Simulation summary

HISS run on an O vacancy near the interface of amorphous HfO2 on amorphous In2O3, 1.0 Å into the amorphous HfO2 from interface 1 (remark: one site in one model; one charge is only metastable; a lower structure may be missing; the same calculation in HSE06 missed its lab check) finished: thermodynamic charge-state transition energy (+2/+1) measured from the valence band top of amorphous In2O3 = 3.68 eV, thermodynamic charge-state transition energy (+2/0) measured from the valence band top of amorphous In2O3 = 3.60 eV